DFT results

Calculations on the AlN(10-10)–Ag interface with r2SCAN with HSE06 band edges (remark: this method failed its lab check) yield an electron barrier of 2.98 eV and a hole barrier of 2.63 eV.

With r2SCAN+rVV10, we obtain for orthorhombic NiSi(111) on top of tetragonal CdZnTe2(100) [zincblende (110)] (remark: this method failed a lab check: work of separation) a work of separation of 1.35 J/m².

Calculations on Sc substituting for Ni at the NiSi(010)/Si(001) interface (0.84 x 10^14 cm^-2) with r²SCAN (remark: another sort of site lies lower; an idealized interface; this method failed its lab check) yield a segregation energy (from the interior of NiSi) of -1.55 eV and a shift of the electron barrier (doped less clean) of -0.05 eV.

Calculations on defect chalcopyrite ZnAl2Te4(100)/cubic TiNiSn(100) with r2SCAN+rVV10 with HSE06 band edges yield a valence offset (film less substrate) of -0.45 eV and a conduction offset (film less substrate) of 1.15 eV.

Calculations on Cr(110) bonded to Na2O(111) with r2SCAN+rVV10 yield a spacing of 2.99 Å.

With r2SCAN+rVV10, we obtain for olivine-type BeAl2O4(100) on top of orthorhombic AlInN2(110) [wurtzite (10-10)] a work of separation of 2.84 J/m², a shortest distance across of 1.85 Å and an interface dipole of -0.30 eV.

With r2SCAN+rVV10, we obtain for Mo(110) on C(0001) (graphite structure) a spacing of 2.12 Å.

With r2SCAN+rVV10 with HSE06 band edges, we obtain for cubic CdSe(110)/cubic InAs(110) a valence offset (film less substrate) of -0.81 eV and a conduction offset (film less substrate) of 0.29 eV.